Calculated properties

r2SCAN meta-GGA predicts that Sc migration by the vacancy mechanism in TaN (P-62m) (on Ta's site, paired with a vacancy of Ta) has a Bader charge on Sc in the most stable configuration of 1.72 e, a magnetic moment of Sc in the lowest-energy state of 0 μB, a ground-state relaxation volume of -2.5 Å^3 and a nearest scandium-nitrogen separation in the lowest-energy state of 2.20 angstrom.